First-principles data

compound, space group, system, theory, cleavage energy [J/m2]
AgSeO₃, P1̄, "atomically thin sheet, 1 layer", vdW-DF3-opt2, 0.3
LaFAt2, R3m, "sheet, 1 layer", PET-MAD-S 1.6+D3(BJ) (machine-learned potential), 0.3
NbSe₂Br₂, C2/m, "atomically thin sheet, 1 layer", PET-OMAD-S+D3(BJ) (machine-learned potential), 0.5
MnSeF, P3m1, "atomically thin sheet, 1 layer", r2SCAN+rVV10, 0.3